Simulation summary

We ran DFT-r2SCAN on a Ga atom (bonded to 5 O; to 4 O without the defect; 3.48 Å from the defect) at interstitial H (charge -1; as H on metal; nearest metals Zn at 1.6 Å, In at 1.9 Å, Zn at 2.5 Å, Ga at 3.5 Å and Ga at 3.5 Å) in InGaZnO₄ in the amorphous state (remark: such values missed their lab check; a learned potential made the glass; usually not the lowest form at this charge) and found that its nuclear quadrupole coupling constant C_Q of ⁷¹Ga is -12.7 MHz and its EFG asymmetry parameter η is 0.83.

We ran DFT-r2SCAN on a Ga atom (bonded to 4 O; 3.17 Å from the defect) at an O vacancy (charge +2; the missing O was bonded to 2 Ga and 1 Zn; nearest metals Ga at 2.0 Å, Zn at 2.1 Å, Zn at 2.7 Å, Ga at 3.2 Å and Ga at 3.2 Å) in a-In–Ga–Zn–O with cation ratio In:Ga:Zn = 2:3:1 (remark: such values missed their lab check; a learned potential made the glass; includes a lasting rearrangement of the glass) and found that its nuclear quadrupole coupling constant C_Q of ⁷¹Ga is 16.8 MHz and its EFG asymmetry parameter η is 0.70.

When a Ga atom (bonded to 4 O; 3.00 Å from the defect) at an O vacancy (charge 0; the missing O was bonded to 1 Ga and 3 Zn; nearest metals Zn at 1.7 Å, Zn at 1.8 Å, Zn at 1.9 Å, Ga at 3.0 Å and Zn at 3.2 Å) in amorphous Ga-Zn oxide (Ga:Zn = 1:2) is calculated with DFT-r2SCAN (remark: such values missed their lab check; a learned potential made the glass; includes a lasting rearrangement of the glass), the nuclear quadrupole coupling constant C_Q of ⁷¹Ga is 18.4 MHz and the EFG asymmetry parameter η is 0.65.

When a Ga atom (bonded to 4 O; 3.53 Å from the defect) at interstitial H (charge +1; as a hydroxyl; nearest metals Ga at 2.3 Å, Ga at 2.5 Å, Ga at 2.6 Å, Ga at 2.7 Å and Ga at 2.9 Å) in amorphous indium gallium oxide with an atomic In:Ga ratio of 1:5 is calculated with LAK on r2SCAN geometries (remark: such values missed their lab check; a learned potential made the glass; the sign means little, as η is near 1), the nuclear quadrupole coupling constant C_Q of ⁷¹Ga is 12.0 MHz.

We ran LAK on r2SCAN geometries on a Ga atom (bonded to 4 O; 2.92 Å from the defect) at an O vacancy holding two H (charge +2; as one H on metal and a hydroxyl; the missing O was bonded to 1 In, 1 Ga and 1 Zn; nearest metals Ga at 2.0 Å, In at 2.2 Å, Zn at 2.2 Å, Ga at 3.2 Å and Ga at 3.8 Å) in a-In–Ga–Zn–O with cation ratio In:Ga:Zn = 1:4:1 (remark: such values missed their lab check; a learned potential made the glass) and found that its nuclear quadrupole coupling constant C_Q of ⁷¹Ga is -12.5 MHz.

We ran LAK on r2SCAN geometries on a Ga atom (with a share of the trapped electrons; neighbours O at 1.83, 1.88 and 1.93 Å; nearest metal Ga at 2.45 Å; 1.48 Å from the defect) at an O vacancy with one H 2.1 Å away (charge -1; as H on metal; the missing O was bonded to 3 Ga; the metals nearest to the vacant site are Ga at 1.5 Å, Ga at 1.6 Å, Ga at 2.1 Å, Ga at 3.2 Å and Zn at 3.3 Å) in amorphous gallium zinc oxide with an atomic Ga:Zn ratio of 5:1 (remark: such values missed their lab check; a learned potential made the glass; metals trap two of the electrons) and found that its nuclear quadrupole coupling constant C_Q of ⁷¹Ga is 20.4 MHz and its EFG asymmetry parameter η is 0.57.

We ran LAK on r2SCAN geometries on a Ga atom (bonded to 4 O; 2.77 Å from the defect) at an O vacancy with one H 2.1 Å away (charge -1; as H on metal; the missing O was bonded to 3 Ga; the metals nearest to the vacant site are Ga at 1.7 Å, In at 1.7 Å, Ga at 2.7 Å, Ga at 3.3 Å and Ga at 3.4 Å) in amorphous indium gallium oxide with an atomic In:Ga ratio of 1:1 (remark: such values missed their lab check; a learned potential made the glass; metals trap two of the electrons, and in HSE06 such forms are almost never as stable as charge +1; includes a lasting rearrangement of the glass) and found that its nuclear quadrupole coupling constant C_Q of ⁷¹Ga is 13.0 MHz.

When a Ga atom (bonded to 4 O at 1.82 to 1.87 Å) in amorphous gallium zinc oxide with an atomic Ga:Zn ratio of 2:1 (pristine, quenched model 5) is calculated with HSE06 on r2SCAN geometries (remark: such values missed their lab check; a learned potential made the glass; the sign means little, as η is near 1), the nuclear quadrupole coupling constant C_Q of ⁷¹Ga is -10.8 MHz.

When a Ga atom (bonded to 4 O; 3.29 Å from the defect) (the lower in coupling of 2 such) at interstitial H (charge -1; as H on metal; nearest metals Ga at 1.6 Å, Ga at 1.8 Å, Ga at 3.3 Å, Ga at 3.3 Å and Ga at 3.4 Å) in Ga₂O₃ in the amorphous state is calculated with HSE06 on r2SCAN geometries (remark: such values missed their lab check; a learned potential made the glass; usually not the lowest form at this charge; the sign means little, as η is near 1), the nuclear quadrupole coupling constant C_Q of ⁷¹Ga is 13.4 MHz.

When a Ga atom (bonded to 5 O; to 4 O without the defect; 2.97 Å from the defect) at an O vacancy with one H 3.6 Å away (charge -1; as H on metal; the missing O was bonded to 1 In and 2 Ga; the metals nearest to the vacant site are In at 1.5 Å, Ga at 1.7 Å, In at 2.5 Å, Ga at 3.0 Å and Ga at 3.3 Å) in amorphous In-Ga oxide (In:Ga = 1:2) is calculated with HSE06 on r2SCAN geometries (remark: such values missed their lab check; a learned potential made the glass; metals trap two of the electrons, and in HSE06 such forms are almost never as stable as charge +1), the nuclear quadrupole coupling constant C_Q of ⁷¹Ga is -21.4 MHz.

We ran LAK on r2SCAN geometries on a Ga atom (bonded to 4 O; 3.57 Å from the defect) at an O vacancy holding two H (charge +2; as one H on metal and a hydroxyl; the missing O was bonded to 1 Ga and 3 Zn; nearest metals Zn at 1.8 Å, Zn at 1.9 Å, Ga at 2.2 Å, Zn at 2.9 Å and Ga at 3.3 Å) in a-In–Ga–Zn–O with cation ratio In:Ga:Zn = 1:3:2 (remark: such values missed their lab check; a learned potential made the glass; the sign means little, as η is near 1) and found that its nuclear quadrupole coupling constant C_Q of ⁷¹Ga is -19.2 MHz.

When a Ga atom (bonded to 4 O; 3.36 Å from the defect) at an O vacancy with one H 2.3 Å away (charge -1; as H on metal; the missing O was bonded to 1 In, 1 Ga and 1 Zn; the metals nearest to the vacant site are Ga at 1.6 Å, In at 1.8 Å, Zn at 2.6 Å, Zn at 2.9 Å and Ga at 3.4 Å) in a-In–Ga–Zn–O with cation ratio In:Ga:Zn = 2:1:1 is calculated with LAK on r2SCAN geometries (remark: such values missed their lab check; a learned potential made the glass; metals trap two of the electrons, and in HSE06 such forms are almost never as stable as charge +1), the nuclear quadrupole coupling constant C_Q of ⁷¹Ga is 17.0 MHz.

When a Ga atom (bonded to 4 O at 1.82 to 1.88 Å) in a-In–Ga–Zn–O with cation ratio In:Ga:Zn = 1:3:6 (pristine, quenched model 7) is calculated with HSE06 on r2SCAN geometries (remark: such values missed their lab check; a learned potential made the glass), the nuclear quadrupole coupling constant C_Q of ⁷¹Ga is -14.7 MHz.

We ran LAK on r2SCAN geometries on a Ga atom (neighbours O at 1.82, 1.85 and 1.94 Å; H at 1.63 Å; nearest metal Ga at 2.92 Å; 1.63 Å from the defect) at an O vacancy holding two H (charge 0; as two H on metals; the missing O was bonded to 2 Ga and 1 Zn; nearest metals Ga at 1.8 Å, Zn at 2.0 Å, Zn at 3.0 Å, Zn at 3.1 Å and Ga at 3.2 Å) in amorphous gallium zinc oxide with an atomic Ga:Zn ratio of 1:1 (remark: such values missed their lab check; a learned potential made the glass; includes a lasting rearrangement of the glass) and found that its nuclear quadrupole coupling constant C_Q of ⁷¹Ga is 14.9 MHz and its EFG asymmetry parameter η is 0.45.

When a Ga atom (bonded to 4 O; to 5 O without the defect; 3.26 Å from the defect) at interstitial H (charge +1; as a hydroxyl; nearest metals Zn at 2.3 Å, Zn at 2.5 Å, In at 2.6 Å, In at 2.8 Å and In at 2.8 Å) in a-In–Ga–Zn–O with cation ratio In:Ga:Zn = 3:1:1 is calculated with DFT-r2SCAN (remark: such values missed their lab check; a learned potential made the glass; includes a lasting rearrangement of the glass), the nuclear quadrupole coupling constant C_Q of ⁷¹Ga is -13.3 MHz and the EFG asymmetry parameter η is 0.41.

We ran HSE06 on r2SCAN geometries on a Ga atom (bonded to 4 O; 3.90 Å from the defect) at an O vacancy holding one H (charge -1; as H on metal; the missing O was bonded to 1 In and 2 Ga; nearest metals Ga at 1.9 Å, Ga at 1.9 Å, Zn at 3.0 Å, Ga at 3.1 Å and Ga at 3.2 Å) in a-In–Ga–Zn–O with cation ratio In:Ga:Zn = 1:2:1 (remark: such values missed their lab check; a learned potential made the glass; it may ionize in a larger cell; metals trap two of the electrons, and in HSE06 such forms are almost never as stable as charge +1; includes a lasting rearrangement of the glass) and found that its nuclear quadrupole coupling constant C_Q of ⁷¹Ga is 12.2 MHz.

We ran LAK on r2SCAN geometries on a Ga atom (with a share of the trapped electrons; neighbours O at 1.88, 1.93 and 1.96 Å; nearest metal Zn at 2.65 Å; 1.74 Å from the defect) at an O vacancy holding one H (charge -1; as H on metal; the missing O was bonded to 1 In, 1 Ga and 1 Zn; nearest metals Zn at 1.7 Å, Ga at 1.7 Å, In at 2.3 Å, In at 2.8 Å and Zn at 3.2 Å) in a-In–Ga–Zn–O with cation ratio In:Ga:Zn = 2:1:3 (remark: such values missed their lab check; a learned potential made the glass; it may ionize in a larger cell; metals trap two of the electrons, and in HSE06 such forms are almost never as stable as charge +1) and found that its nuclear quadrupole coupling constant C_Q of ⁷¹Ga is -22.6 MHz and its EFG asymmetry parameter η is 0.55.

When a Ga atom (bonded to 4 O; 3.40 Å from the defect) at interstitial H (charge -1; as H on metal; nearest metals In at 1.7 Å, In at 2.7 Å, In at 2.9 Å, In at 3.3 Å and In at 3.4 Å) in amorphous indium gallium oxide with an atomic In:Ga ratio of 2:1 is calculated with LAK on r2SCAN geometries (remark: such values missed their lab check; a learned potential made the glass; usually not the lowest form at this charge; includes a lasting rearrangement of the glass), the nuclear quadrupole coupling constant C_Q of ⁷¹Ga is 15.9 MHz.

When a Ga atom (bonded to 5 O at 1.81 to 2.09 Å) in a-In–Ga–Zn–O with cation ratio In:Ga:Zn = 3:2:1 (pristine, quenched model 4) is calculated with HSE06 on r2SCAN geometries (remark: such values missed their lab check; a learned potential made the glass), the nuclear quadrupole coupling constant C_Q of ⁷¹Ga is -26.9 MHz.

We ran HSE06 on r2SCAN geometries on a Ga atom (bonded to 5 O; 3.20 Å from the defect) at an O vacancy (charge 0; the missing O was bonded to 2 Ga and 1 Zn; nearest metals Ga at 1.5 Å, Ga at 1.7 Å, Zn at 2.1 Å, Ga at 3.2 Å and In at 3.5 Å) in a-In–Ga–Zn–O with cation ratio In:Ga:Zn = 10:1:1 (remark: such values missed their lab check; a learned potential made the glass; it may ionize in a larger cell) and found that its nuclear quadrupole coupling constant C_Q of ⁷¹Ga is 23.5 MHz.